Relaxed structures from a DFT study of the reaction O-H* + InMe3 → O-InMe2* + CH4 (first ligand exchange) on α-cristobalite SiO2(101) with 2.4 OSiMe3 and 2.4 OH per nm²

They can include metastable forms, forms that only their symmetry keeps from distorting, and reference structures, such as a clean host or a free molecule. Many lattices were held, and may come from another functional. Learned potentials proposed many of the starting structures, and made any amorphous part.

A slab (14 C, 53 H, 1 In, 64 O and 36 Si atoms), relaxed in r2SCAN+rVV10 with the first 40 atoms held:
168
Lattice="12.8567 0 0 -2.0524 12.6918 0 0 0 27.5" pbc="T T F"
H 7.08 2.814 6
H 3.353 5.987 6
H -0.375 9.16 6
H 8.755 12.333 6
H 1.73 0.184 6.474
H 10.859 3.357 6.474
H 7.132 6.53 6.474
H 3.405 9.703 6.474
O 5.86 1.102 7.332
O 2.133 4.275 7.332
O 11.262 7.448 7.332
O 7.535 10.621 7.332
Si 6.589 2.542 7.355
Si 2.862 5.715 7.355
Si -0.866 8.888 7.355
Si 8.264 12.061 7.355
Si 2.254 0.294 7.843
O 9.266 0.518 7.774
Si 11.383 3.467 7.843
O 5.539 3.691 7.774
Si 7.656 6.64 7.843
O 1.812 6.864 7.774
Si 3.929 9.813 7.843
O 10.942 10.037 7.774
O 0 2.816 7.898
O 9.129 5.989 7.898
O 5.402 9.162 7.898
O 1.675 12.335 7.898
Si 5.232 0.017 8.345
O 2.383 1.84 8.29
Si 1.505 3.19 8.345
O 11.512 5.013 8.29
Si 10.634 6.363 8.345
O 7.785 8.186 8.29
Si 6.907 9.536 8.345
O 4.058 11.358 8.29
O 7.806 2.577 8.414
O 4.078 5.75 8.414
O 0.351 8.923 8.414
O 9.48 12.096 8.414
Si 9.105 1.72 8.841
Si 5.376 4.894 8.842
Si 1.649 8.071 8.835
O 10.409 2.674 8.868
O 6.683 5.843 8.869
O 2.96 9.015 8.869
Si 10.778 11.235 8.854
O -0.77 12.186 8.867
O 5.26 0.638 9.841
O 10.685 6.981 9.841
O 6.967 10.149 9.844
O 1.524 3.806 9.852
O 8.896 1.111 10.317
O 5.159 4.298 10.326
O 1.416 7.491 10.318
O 10.58 10.623 10.337
O 5.947 8.159 11.205
O 2.137 11.372 11.213
Si 4.852 0.151 11.325
O 0.531 1.857 11.265
O 9.687 5.017 11.253
Si 10.302 6.512 11.337
Si 6.545 9.655 11.32
Si 1.144 3.343 11.363
O 7.394 3.79 11.643
O 3.659 6.947 11.588
O 11.124 0.577 11.667
Si 2.16 7.518 11.745
Si 9.618 1.123 11.761
Si 5.877 4.31 11.77
O -0.107 10.07 11.76
Si -1.612 10.667 11.813
O 9.182 7.51 11.945
O 5.399 10.633 11.909
O 3.754 1.143 11.972
O 0.071 4.356 12.032
Si 5.119 7.209 12.224
O 6.154 0.178 12.278
Si 12.585 0.907 12.323
O 2.467 3.401 12.302
Si 8.872 4.038 12.257
O 11.591 6.575 12.303
O 7.793 9.707 12.338
Si 1.39 10.399 12.279
O 9.611 2.614 12.392
O 5.894 5.804 12.403
O 2.221 9.013 12.374
O -1.528 12.171 12.387
O 8.765 0.136 12.719
O 1.346 6.564 12.744
O 5.061 3.326 12.751
O 10.361 9.742 12.807
Si 5.34 11.979 12.804
Si 3.678 2.494 12.856
Si -0.025 5.718 12.891
Si 9.033 8.824 12.884
O 12.497 1.615 13.728
O 5.025 7.862 13.707
O 8.818 4.665 13.754
H 8.461 5.554 13.847
H 4.636 8.74 13.79
O 1.415 11.061 13.765
H 0.989 11.921 13.858
H -0.066 8.592 14.164
O 3.457 2.085 14.405
O 8.758 8.337 14.387
O 5.132 11.564 14.35
O -0.206 5.505 14.486
H 7.811 1.931 14.561
H 6.101 1.682 14.906
H 11.216 8.266 14.875
H 4.15 5.112 14.982
H 2.459 7.109 15.127
C -0.57 8.289 15.086
H 7.796 12.512 15.211
C 7.107 1.561 15.315
H 5.531 4.117 15.446
H 10.887 11.502 15.447
H 1.076 3.605 15.473
H 6.317 9.651 15.503
In 12.057 1.334 15.711
H 11.151 3.83 15.716
C 4.514 4.403 15.731
Si 0.078 6.653 15.675
Si 5.416 12.469 15.714
H 9.768 2.731 15.754
H 7.346 5.826 15.804
H -0.386 9.078 15.823
Si 3.453 2.881 15.861
Si 8.241 8.131 15.944
C 1.898 6.846 16.028
H 5.771 8.062 16.022
H -0.64 12.534 15.986
H 9.089 5.762 16.093
C 7.235 12.333 16.139
H 7.205 2.211 16.191
C 10.744 2.939 16.196
C 6.532 8.828 16.188
C -1.689 12.281 16.162
C 1.675 3.236 16.311
C 8.175 6.311 16.332
H 2.353 5.955 16.46
H 7.525 11.355 16.527
H 1.266 2.29 16.691
H 4.567 4.933 16.688
H 2.027 7.665 16.746
H 3.289 11.763 16.724
H 9.558 10.046 16.808
H 9.558 0.402 16.88
C 4.336 11.745 17.039
H 5.149 1.556 17.135
H 1.593 3.951 17.133
H 10.989 6.024 17.105
H 10.418 8.535 17.094
C 9.429 8.997 17.087
H 3.563 0.778 17.157
C 4.078 1.743 17.191
C -0.784 6.094 17.23
H 6.428 9.2 17.213
H 4.612 10.702 17.214
H -1.804 11.905 17.179
H 10.634 3.103 17.269
H 7.982 6.185 17.404
H -0.428 5.116 17.564
H -0.586 6.814 18.032
H 4.417 12.284 17.987
H 9.038 8.968 18.11
H 3.868 2.188 18.171

A slab (14 C, 53 H, 1 In, 64 O and 36 Si atoms), relaxed in r2SCAN+rVV10 with the first 40 atoms held:
168
Lattice="12.8567 0 0 -2.0524 12.6918 0 0 0 27.5" pbc="T T F"
H 7.08 2.814 6
H 3.353 5.987 6
H -0.375 9.16 6
H 8.755 12.333 6
H 1.73 0.184 6.474
H 10.859 3.357 6.474
H 7.132 6.53 6.474
H 3.405 9.703 6.474
O 5.86 1.102 7.332
O 2.133 4.275 7.332
O 11.262 7.448 7.332
O 7.535 10.621 7.332
Si 6.589 2.542 7.355
Si 2.862 5.715 7.355
Si -0.866 8.888 7.355
Si 8.264 12.061 7.355
Si 2.254 0.294 7.843
O 9.266 0.518 7.774
Si 11.383 3.467 7.843
O 5.539 3.691 7.774
Si 7.656 6.64 7.843
O 1.812 6.864 7.774
Si 3.929 9.813 7.843
O 10.942 10.037 7.774
O 0 2.816 7.898
O 9.129 5.989 7.898
O 5.402 9.162 7.898
O 1.675 12.335 7.898
Si 5.232 0.017 8.345
O 2.383 1.84 8.29
Si 1.505 3.19 8.345
O 11.512 5.013 8.29
Si 10.634 6.363 8.345
O 7.785 8.186 8.29
Si 6.907 9.536 8.345
O 4.058 11.358 8.29
O 7.806 2.577 8.414
O 4.078 5.75 8.414
O 0.351 8.923 8.414
O 9.48 12.096 8.414
Si 9.108 1.722 8.84
Si 5.378 4.895 8.84
Si 1.648 8.067 8.839
O 10.41 2.676 8.865
O 6.682 5.847 8.867
O 2.956 9.018 8.869
Si 10.776 11.235 8.85
O -0.772 12.186 8.87
O 5.25 0.641 9.845
O 1.521 3.799 9.848
O 10.691 6.997 9.834
O 6.921 10.167 9.841
O 8.931 1.111 10.317
O 5.184 4.293 10.323
O 1.438 7.46 10.316
O 10.569 10.612 10.329
O 9.767 4.981 11.21
O 5.962 8.161 11.208
O 2.166 11.369 11.217
Si 4.888 0.144 11.34
O 0.626 1.829 11.326
Si 10.346 6.485 11.327
Si 6.563 9.656 11.331
Si 1.207 3.335 11.369
O 7.458 3.809 11.612
O 3.69 6.918 11.596
O 11.19 0.61 11.656
Si 2.189 7.487 11.743
O -0.079 10.031 11.681
Si 9.669 1.128 11.755
Si 5.934 4.302 11.751
Si -1.592 10.591 11.786
O 9.205 7.433 11.974
O 5.461 10.602 12.047
O 3.802 1.107 12.058
O 0.128 4.325 12.051
O 2.57 3.424 12.234
Si 8.936 4.037 12.236
Si 5.15 7.194 12.227
Si 1.407 10.364 12.238
O 6.214 0.162 12.257
Si 12.644 0.878 12.344
O 11.652 6.565 12.266
O 2.252 8.993 12.338
O 7.879 9.69 12.258
O 9.665 2.614 12.386
O 5.935 5.793 12.394
O -1.536 12.082 12.426
O 8.828 0.128 12.695
O 5.153 3.284 12.724
O 1.383 6.551 12.766
O 10.418 9.647 12.796
Si 3.739 2.51 12.868
Si 0.012 5.7 12.893
Si 9.053 8.771 12.874
Si 5.397 12.005 12.864
O 8.906 4.699 13.717
O 5.082 7.848 13.71
O 1.369 10.978 13.741
O -0.228 1.405 13.838
H 8.466 5.55 13.808
H 4.751 8.751 13.783
H 1.095 11.896 13.842
H 8.397 11.322 14.139
H 3.093 5.378 14.331
H 6.655 2.131 14.418
O 3.464 2.215 14.43
O 8.704 8.344 14.378
O 5.175 11.719 14.432
O -0.213 5.441 14.46
H -0.167 8.507 14.539
H 4.747 4.867 14.7
H 8.337 1.838 14.864
H 10.992 8.127 14.853
C 3.737 4.957 15.11
H 6.741 6.041 15.132
C 8.607 11.787 15.102
In 10.627 12.452 15.132
C 7.304 1.768 15.221
H 7.972 12.67 15.187
C -0.865 8.107 15.284
H 0.711 3.31 15.354
H 6.36 9.935 15.38
H 4.463 0.315 15.466
Si 6.892 0.023 15.733
Si 3.188 3.279 15.696
H 2.39 0.219 15.841
Si -0.317 6.409 15.807
Si 7.966 8.064 15.841
H 3.788 5.678 15.927
C 7.43 6.285 15.948
H 8.381 11.088 15.903
H 8.238 5.551 15.959
H 2.027 7.178 15.966
H 5.553 8.512 16.05
H -0.005 11.171 15.984
H 2.814 11.367 15.986
H 7.214 2.465 16.06
H -0.854 8.791 16.138
C 6.458 9.122 16.1
C 3.054 12.424 16.127
C 1.401 3.115 16.177
C -0.392 12.173 16.172
H 1.231 2.092 16.53
H 10.378 5.425 16.489
C 1.32 6.698 16.648
C 11.37 5.512 16.941
H 6.861 6.16 16.877
H 5.27 2.71 16.958
H 1.158 3.78 17.009
H 11.737 4.494 17.106
H 1.793 5.811 17.067
H 9.565 9.482 17.111
H 6.506 9.573 17.094
H 6.879 12.21 17.148
H 4.866 0.003 17.157
C 4.208 2.822 17.186
H 10.053 7.788 17.178
C 9.193 8.456 17.187
H -0.56 12.295 17.245
C 5.799 12.285 17.272
H 1.138 7.397 17.473
H 3.857 1.902 17.66
H 5.435 11.359 17.722
H 4.109 3.63 17.92
H 11.267 5.995 17.917
H 7.655 0.399 17.989
H 8.699 8.354 18.16
